| formula | symmetry | case | method | remark | defect formation energy [eV] |
|---|---|---|---|---|---|
| PbLi2GeCl6 | R3, rhombohedral | neutral germanium antisite on the lithium site (Ge_Li) (site 2 of 2), 40-atom simulation cell, with respect to the elemental phases | r2SCAN | - | 5.2 |
| Al4GaInSb6 | P1, triclinic | neutral antimony antisite on the aluminum site (Sb_Al) (site 2 of 4), 24-atom simulation cell, with respect to the elemental phases | r2SCAN | - | 1.9 |
| LiNbO3-type ReLiO3 | - | neutral missing rhenium atom (V_Re), 40-atom simulation cell, with respect to the elemental phases | r2SCAN | doubtful | 0.8 |
| Mo7V2 | P-3m1, trigonal | neutral missing vanadium atom (Va_V), Mo-rich environment, 36 atoms per supercell | PET-OMat-S (machine-learned potential) | - | 3.2 |
| Al2CuY | C2/m, monoclinic | neutral missing copper atom (V_Cu) (site 2 of 2), 36-atom simulation cell, with respect to the elemental phases | HSE06 | doubtful: it includes the strain energy of another functional's geometry | 1.1 |
| CaYSc2Se4 | P2/m | neutral Y-on-Ca antisite, 32-atom cell, from the pure elements | HSE06 | doubtful: it includes the strain energy of another functional's geometry | 0.3 |
| Si15C | Cmm2 | neutral C interstitial, 32-atom cell, Si-rich | HSE06 | doubtful: it includes the strain energy of another functional's geometry | 1.5 |
| SnPb3SSe3 | Pmm2, orthorhombic | neutral missing lead atom (V_Pb) (site 1 of 3), 32-atom simulation cell, with respect to the elemental phases | r2SCAN | doubtful | 1.6 |
| La2Pt3InSi4 | P-4m2 | neutral Pt-on-Si antisite (site 2 of 3), 30-atom cell, from the pure elements | SOGGA | doubtful: it includes the strain energy of another functional's geometry | 1.4 |
| Ga4Au3PdBa2 | P-4m2, tetragonal | neutral missing barium atom (V_Ba), 30-atom simulation cell, with respect to the elemental phases | BEEF-vdW | doubtful: it includes the strain energy of another functional's geometry | 2.8 |
| ordered Hf0.8Zr0.2S0.2Te1.8 | - | neutral missing tellurium atom (V_Te) (site 7 of 9) in a sheet, 30-atom simulation cell, with respect to the elemental phases | PET-MAD-S 1.6 (machine-learned potential) | - | 2.4 |
| MgLaSn | I4/mmm | neutral La vacancy, 30-atom cell, from the pure elements | PBEsol | - | 3.4 |
| Sc3O | P6322, hexagonal | neutral interstitial nitrogen (N_i), O-rich environment, 24 atoms per supercell | MACE-MPA-0 (machine-learned potential) | - | -3.2 |
| Zn11CoMg | P-1, triclinic | neutral missing zinc atom (V_Zn) (next to 1 Co, 1 Mg and 12 Zn), 26-atom simulation cell, with respect to the elemental phases | r2SCAN | doubtful: a label or description may not fit the structure that was computed | 0.6 |
| Ba3AlSn2O9 | P-3m1 | neutral O vacancy (next to 2 Sn), 30-atom cell, from the pure elements | MACE-MPA-0 (machine-learned potential) | - | 1.4 |
| Ga3Au4CaSr2 | P-4m2, tetragonal | neutral calcium self-interstitial (Ca_i), 30-atom simulation cell, with respect to the elemental phases | PBEsol | - | 0.7 |
| C15 Cr2Zr | - | neutral zirconium antisite on the chromium site (Zr_Cr), Cr-rich environment, 24 atoms per supercell | LDA | doubtful: it includes the strain energy of another functional's geometry | 0.8 |
| SnGaMg14 | P-6m2, hexagonal | neutral missing magnesium atom (V_Mg) (next to 2 Ga and 10 Mg), 32-atom simulation cell, with respect to the elemental phases | PET-OMat-S (machine-learned potential) | - | 0.7 |
| SnHgK2Se4 | I-42m, tetragonal | neutral missing potassium atom (V_K), 32-atom simulation cell, with respect to the elemental phases | HSE06 | doubtful: it includes the strain energy of another functional's geometry | 3.5 |
| ordered GaAs0.8Sb0.2 | I-4m2, tetragonal | neutral missing arsenic atom (V_As) (site 1 of 2), 30-atom simulation cell, with respect to the elemental phases | MACE-MPA-0 (machine-learned potential) | - | 2.8 |
| SbGaTe3 | P-1, triclinic | neutral antimony antisite on the tellurium site (Sb_Te) (site 2 of 3), 30-atom simulation cell, with respect to the elemental phases | rVV10 | - | 0.7 |
| Sn3GeO8 | Immm | neutral Li interstitial, 24-atom cell, from the pure elements | PBEsol | - | -0.8 |
| ordered CaMg0.5Zn1.5 | R-3m, rhombohedral | neutral zinc self-interstitial (Zn_i), 24-atom simulation cell, with respect to the elemental phases | HSE06 | doubtful: it includes the strain energy of another functional's geometry | 0.3 |
| In7Al | Fm-3m | neutral In vacancy (next to 2 Al and 10 In), 32-atom cell, Al-rich | r2SCAN+SOC | doubtful | 0.0 |
| RbPt2Se3 | R-3m | neutral Se vacancy, 24-atom cell, from the pure elements | r2SCAN | - | 2.9 |
| Sn7Ru2La3 | P2/m, monoclinic | neutral missing lanthanum atom (V_La) (next to 4 Ru and 10 Sn), 24-atom simulation cell, with respect to the elemental phases | optB88-vdW | doubtful: it includes the strain energy of another functional's geometry | 3.3 |
| Pt2Ca2Ge | Fdd2, orthorhombic | neutral germanium antisite on the platinum site (Ge_Pt), 30-atom simulation cell, with respect to the elemental phases | PET-OMAD-S (machine-learned potential) | - | 1.2 |
| Sn2NbHfS8 | - | neutral hafnium antisite on the tin site (Hf_Sn) (site 1 of 2) in a sheet, 36-atom simulation cell, with respect to the elemental phases | SOGGA | doubtful: it includes the strain energy of another functional's geometry | -3.1 |
| AlAu3Pd4 | I4/mmm, tetragonal | neutral missing palladium atom (V_Pd), 32-atom simulation cell, with respect to the elemental phases | PBEsol | - | 1.2 |
| AgNi2GaF8 | Cmmm | neutral Ga-on-Ni antisite, 24-atom cell, from the pure elements | r2SCAN+rVV10 | doubtful: it includes the strain energy of another functional's geometry | -0.2 |
| Al4CuRu3 | Pmmm, orthorhombic | neutral aluminum antisite on the ruthenium site (Al_Ru) (8-fold site), 32-atom simulation cell, with respect to the elemental phases | PBEsol | - | 1.2 |
| AlZn2SrSi | I4mm, tetragonal | neutral missing silicon atom (V_Si), 25-atom simulation cell, with respect to the elemental phases | OFR2 | doubtful: it includes the strain energy of another functional's geometry | 1.8 |